First-principles data

DFT-PBEsol predicts that Pb₃Ge₂Se₅ (R3̄m) (at 0.5 GPa) has a change in volume of -0.848 %.

DFT-PBEsol gives matlockite-type BaFI (P4/nmm) (+1.6% uniaxial strain along [100], other dimensions held) (remark: doubtful) a hole mass (harmonic mean over directions) of 0.897 m_e.